Computed values

* C13H13OP (#7): r2SCAN+rVV10 distance to the next valence band 0.00 eV
* LaPdAgZn (#160): r²SCAN interband ε2 (3 eV) 9.6, interband ε2 (5 eV) 5.5
* SrICl (#11): r2SCAN+rVV10 electron mass (at 17° from c) 0.83 m_e, electron mass (along b) 0.88 m_e, electron mass (at 17° from the normal to the bc plane) 1.6 m_e
* FeNi4 (#87): r²SCAN bulk modulus 210 GPa
* Cu4OF5 (#13): r2SCAN+U volume 11.5 Å³/atom
* SrCa3Pt2 (Pmc21): r²SCAN nearest neighbours (Ca–Pt) 2.92 Å, nearest neighbours (Sr–Pt) 3.24 Å
* K4MgU3O12 (#229): r²SCAN energy of formation -2.97 eV/atom
* Ba3SrMg (Pm-3m): r²SCAN volume 53.6 Å³/atom
* Pd2PtAl (#140): r²SCAN mean interband ε2 from 800 to 2500 nm 33
* Pd4Au3Al2 (C2/m): r²SCAN electrons per atom (filled shells, Pd 4d) 9.4, band centre from the Fermi level (filled shells, Pd 4d) -2.94 eV, electrons per atom (filled shells, Au 5d) 9.7, band centre from the Fermi level (filled shells, Au 5d) -4.64 eV, electrons per atom (filled shells, Al 3p) 2.1, band centre from the Fermi level (filled shells, Al 3p) -4.12 eV
* ScZn11Si (C2/m): r²SCAN mean Bader basin volume (Sc) 12.8 Å³, mean Bader basin volume (Zn) 14.7 Å³, mean Bader basin volume (Si) 17.5 Å³
* RuP3O9 (#14): r²SCAN electrons per atom (filled shells, Ru 4d) 6.2, band centre from the valence band top (filled shells, Ru 4d) -2.35 eV, electrons per atom (filled shells, P 3p) 1.0, band centre from the valence band top (filled shells, P 3p) -7.89 eV, electrons per atom (filled shells, O 2p) 4.8, band centre from the valence band top (filled shells, O 2p) -5.57 eV
* Ca3Mo2O7 (Cc): r2SCAN+U electron mass (along c) 5.7 m_e, electron mass (along b) 6.3 m_e, electron mass (along a) 32 m_e
* Sc2Ta3C4 (#12): r²SCAN nearest neighbours (Ta–C) 2.13 Å, nearest neighbours (Sc–C) 2.24 Å
* Na2In2ZrS6 (C2/m): r2SCAN shifted to the HSE06 gap refractive index at long wavelengths 2.45, electronic permittivity 6.01, refractive index at 589 nm 2.71, birefringence at long wavelengths 0.264, birefringence at 589 nm 0.452, onset of direct absorption at 1 per μm 2.42 eV
* Ca3Au4Al4 (#71): r²SCAN interband ε2 (3 eV) 11, interband ε2 (5 eV) 5.5